Computed values

1. methylated amorphous SiO<sub>2</sub> as a model for SiOCH, with 2.8 Si–CH<sub>3</sub> nm⁻² and 1.4 OH nm⁻², reaction O-H* + Ru(EtCp)(dmpd) → O-Ru(EtCp)* + Hdmpd (Ru(EtCp)(dmpd) = (2,4-dimethylpentadienyl)(ethylcyclopentadienyl)ruthenium) at a full inhibitor layer of butylphosphonic acid (bound by BuPO3H2 + OH* → PC4H10O3* + H2O; 0.7 per nm²), 10 Pa gas pressure, 1.45 nm² cell: transition-state theory on rev-vdW-DF2//r2SCAN+rVV10 (remark: not checked against measurements; from a constrained structure, not a true saddle; one patch of a glass that a learned potential made; the slab may have a lower form; the top may be a constrained point on the way into the layer; with estimated vibrations) log10 of the first-order rate constant for reaction of the adsorbed species, in s⁻¹, at 250 °C -6.1
2. bare W(110) surface, reaction Si2Cl6 → Si2Cl5* + Cl* at a full inhibitor layer of butanethiol (bound by BuSH → C4H9S* + ½ H2; 6.1 per nm²), 10 Pa gas pressure, 1.48 nm² cell: transition-state theory on optB88-vdW//r2SCAN+rVV10 (remark: not checked against measurements; from a constrained structure, not a true saddle; the final products' energy is unknown; the inhibitors move aside, over an unknown barrier; with estimated vibrations) log10 of the site-normalized net reaction rate in s⁻¹ at 250 °C, with competing channels neglected -66.5, log10 of the site-normalized net reaction rate in s⁻¹ at 400 °C, with competing channels neglected -51.8, log10 of the site-normalized net reaction rate in s⁻¹ at 550 °C, with competing channels neglected -42.5